Calculated properties

hexagonal K₂NaBi (space group P6₃/mmc, hexagonal) by HSE06 => formation energy from the elements -0.46 eV atom⁻¹
rhombohedral In₃AlAs₃Bi (space group R3m, rhombohedral) by rVV10 (remark: doubtful: it includes the strain energy of another functional's geometry) => formation energy from the elements -0.11 eV atom⁻¹
Ac2Lu2Te5S (space group Cm) by r²SCAN => formation energy from the elements -1.83 eV atom⁻¹
tetragonal SnSi₅ (space group I4̄m2, tetragonal) by BEEF-vdW => formation energy from the elements 0.11 eV atom⁻¹
monoclinic ordered Mg₀.₂₅Cd₀.₅Zn₀.₂₅Se (space group Cm, monoclinic) by r²SCAN => formation energy from the elements -0.94 eV atom⁻¹
monoclinic Mg₃Zn₃S₂Se₂Te₂ (space group C2, monoclinic) by HSE06 => formation energy from the elements -1.06 eV atom⁻¹
orthorhombic SrAgZn₂In (space group Imm2, orthorhombic) by MACE-MPA-0 (machine-learned potential) => formation energy from the elements -0.25 eV atom⁻¹
double perovskite Ba₂ScTaO₆ (space group Fm3̄m, cubic) by r²SCAN => formation energy from the elements -3.50 eV atom⁻¹
monoclinic Ba₂WO₅ (space group C2/c, monoclinic) by GGA-PBEsol => formation energy from the elements -2.71 eV atom⁻¹
CsZnTlF4 (space group I4mm) by HSE06 => formation energy from the elements -2.40 eV atom⁻¹
tetragonal ordered InP₀.₂As₀.₈ (space group I4̄m2, tetragonal) by GGA-PBEsol => formation energy from the elements -0.19 eV atom⁻¹
MgCdZnMoO6 (space group R3) by r²SCAN => formation energy from the elements -2.00 eV atom⁻¹
orthorhombic ZnRuGa (space group Cmcm, orthorhombic) by GGA-PBEsol => formation energy from the elements -0.16 eV atom⁻¹
tetragonal Pd₅AlGe (space group P4/mmm, tetragonal) by LDA (remark: doubtful: it includes the strain energy of another functional's geometry) => formation energy from the elements -0.57 eV atom⁻¹
rhombohedral Y₂Au₃Zn (space group R3̄m, rhombohedral) by r²SCAN+SOC => formation energy from the elements -0.64 eV atom⁻¹
rhombohedral Al₃B₂P₃As₂ (space group R3m, rhombohedral) by rMS-RPBEl (remark: doubtful: it includes the strain energy of another functional's geometry) => formation energy from the elements -0.25 eV atom⁻¹
orthorhombic TaV₂Mn (space group Immm, orthorhombic) by RPA@r²SCAN => formation energy from the elements -0.13 eV atom⁻¹
monoclinic ordered SbSeBr₀.₇₅Cl₀.₂₅ (space group Cm, monoclinic) by PBEsol+D3(BJ) (remark: doubtful: it includes the strain energy of another functional's geometry) => formation energy from the elements -0.52 eV atom⁻¹
ScInN2 (space group P4/nmm) by RPA@r²SCAN => formation energy from the elements -0.97 eV atom⁻¹
tetragonal Nb₃Pd₂ (space group I4/mmm, tetragonal) by LDA (remark: doubtful: it includes the strain energy of another functional's geometry) => formation energy from the elements -0.27 eV atom⁻¹
tetragonal ordered ZnS₀.₂₅Se₀.₅Te₀.₂₅ (space group I4̄2m, tetragonal) by HSE06 => formation energy from the elements -0.80 eV atom⁻¹
tetragonal La₂InNiB₂N₂ (space group P4̄m2, tetragonal) by LDA => formation energy from the elements -0.97 eV atom⁻¹
MgCd3S4 (space group P3m1) by r²SCAN => formation energy from the elements -1.04 eV atom⁻¹
La2CCl (space group R-3m) by AM05 => formation energy from the elements -1.01 eV atom⁻¹